Formula & Symmetry & Theory & Result \\
\hline
Cr6 Pd1 S8 & R-3 & r2SCAN & field gradient Vzz (Cr) 1.90 ×10²¹ V/m²; field gradient's asymmetry (Cr) 0.43; quadrupole coupling size (Cr) 6.89 MHz; highest NQR line (Cr) 3.55 MHz \\
La1 Mg1 Sn1 & I4/mmm & r2SCAN & states at Fermi level with spin-orbit coupling 0.52 per eV per atom \\
F8 Mn2 Mo1 Na1 & Cmmm & r2SCAN+U & nearest neighbours (Mo–F) 2.06 Å; nearest neighbours (Mn–F) 2.08 Å; nearest neighbours (Na–F) 2.18 Å \\
Hf4RuRh3 & I4/mmm & r2SCAN & field gradient Vzz (Hf) 5.15 ×10²¹ V/m²; field gradient's asymmetry (Hf) 0.13; quadrupole coupling size (Hf) 420 MHz; highest NQR line (Hf) 89.8 MHz; field gradient Vzz (Ru) -0.09 ×10²¹ V/m²; field gradient's asymmetry (Ru) 0.00 \\
In3 Y2 Zn1 & Fmmm & r2SCAN & mean Bader basin volume (Y) 18.0 Å³; mean Bader basin volume (Zn) 21.3 Å³; mean Bader basin volume (In) 28.6 Å³ \\
K2InNpCl6 & C2/m & r2SCAN+U & energy above hull 74 meV/atom; density 3.11 g/cm³ \\
Cd1 Cl6 Rb1 Ti1 & Cc & r2SCAN+U+rVV10 & computed band gap 1.8 eV \\
La2 Se3 Y1 & P-3m1 & r2SCAN+rVV10 & elastic constant (C11) 124 GPa; elastic constant (C12) 41.2 GPa; elastic constant (C13) 70.2 GPa; elastic constant (C33) 101 GPa; elastic constant (C44) 64.5 GPa; elastic constant (C14) 33.0 GPa \\
Cs1 K1 O7 U2 & P4/mmm & r2SCAN & nearest neighbours (U–O) 1.87 Å; nearest neighbours (K–O) 2.92 Å; nearest neighbours (Cs–O) 3.35 Å \\
Rb4Dy3NpS8 & R-3m & r2SCAN+rVV10 & net moment without 4f moments 4 μB per formula unit; magnetisation without 4f moments 0.11 T \\
WMo3Te6Se2 & P-6m2 & r2SCAN+rVV10 shifted to the HSE06 gap & computed onset above band gap 0.65 eV; onset of direct absorption at 10 per μm 1.68 eV; direct absorption at 589 nm 31 per μm; efficiency of an ideal solar cell 0.5 μm thick by direct absorption 14.4 % \\
C$_{17}$H$_{16}$Cl$_3$N$_3$O & P-1 & r2SCAN+rVV10 & mean Bader charge (C) 0.17 e; mean Bader charge (H) 0.11 e; mean Bader charge (O) -0.66 e; mean Bader charge (N) -1.08 e; mean Bader charge (Cl) -0.25 e \\
As2 Mg2 Pd5 & P4/mmm & r2SCAN & electrons per atom (filled shells, Pd 4d) 9.4; band centre from the Fermi level (filled shells, Pd 4d) -3.24 eV; electrons per atom (filled shells, As 4s) 1.6; band centre from the Fermi level (filled shells, As 4s) -12.30 eV; electrons per atom (filled shells, As 4p) 3.7; band centre from the Fermi level (filled shells, As 4p) -4.77 eV \\
Cs4EuBr6 & R-3c & r2SCAN+rVV10 shifted to the HSE06 gap & onset of direct absorption at 1 per μm 3.66 eV; computed onset above band gap 0.48 eV; onset of direct absorption at 10 per μm 7.61 eV; direct absorption at 589 nm 0.00 per μm; efficiency of an ideal solar cell 0.5 μm thick by direct absorption 0.9 % \\
O6 Rb2 Si2 Zn1 & C222$_1$ & r2SCAN & quadrupole coupling size (Zn) 8.64 MHz; highest NQR line (Zn) 2.46 MHz; field gradient Vzz (Si) -3.24 ×10²¹ V/m²; field gradient's asymmetry (Si) 0.33 \\
Co3 Eu2 O8 & C2/m & r2SCAN+U shifted to the HSE06 gap & refractive index at 589 nm (at 50° from c) 2.51; refractive index at 589 nm (along b) 2.69; refractive index at 589 nm (at 30° from a) 3.65 \\